DFT results

| Formula | Symmetry | Case | Method | Remark | Result |
|---|---|---|---|---|---|
| GeSb2Se2Te2 | No. 166 | +3% biaxial strain in the (0001) plane, other dimensions held | DFT (PBEsol) | - | near-Fermi-level density of states (DOS, window half-width ≈ 0.2 eV) 0.097 states/eV per atom; strain energy 16.82 meV atom⁻¹; average in-plane stress (tensile positive) 3.277 GPa |
| germanium diselenide | No. 164 | - | LDA (VWN) | - | near-Fermi-level density of states (DOS, window half-width ≈ 0.2 eV) 0.343 states/eV per atom; average vF 3.431 10⁵ m/s |
| Cd2ZrHfO6 | No. 123 | - | DFT-LDA | doubtful | near-Fermi-level density of states (DOS, window half-width ≈ 0.2 eV) 0.079 states/eV per atom |
| ordered Hf0.2Ti0.8N | No. 71 | at 12 GPa | DFT (PBE) | - | near-Fermi-level density of states (DOS, window half-width ≈ 0.2 eV) 0.393 states/eV per atom |